First-principles data

We ran r2SCAN+U on scheelite-type CrYO4 and found that its shear modulus is 62 GPa and its Young's modulus is 164 GPa. When Rh2LaAs2 (space group I4/mmm, #139) is calculated with r²SCAN, the net magnetic moment is 0.00 μB/atom.